Calculated properties

Q: What does MACE-MPA-0 (machine-learned potential) give for La₃Ni₂Au in P4/mmm?
A: The incompressibility is 56 GPa.

Task: estimate the DFT-r2SCAN result for magnesium thioindate (MgIn₂S₄) in I4̄2m.
Answer: lowest zone-center optical phonon frequency (negative if imaginary) 77.44 cm⁻¹, one-third of the trace of the high-frequency dielectric tensor 4.882, long-wavelength refractive index n_∞ averaged over polarisation directions 2.209 and birefringence n_∥ − n_⊥ relative to the optic axis -0.084

Q: What does DFT-PBEsol give for Ga₂NSb in Pmc2₁ (at 2 GPa)?
A: The lowest zone-center optical phonon frequency (negative if imaginary) is 31.97 cm⁻¹.

Task: estimate the DFT-HSE06 result for Cu₂HgSnSe₃Te in Cm (remark: doubtful).
Answer: computed minimum vertical band gap 0.322 eV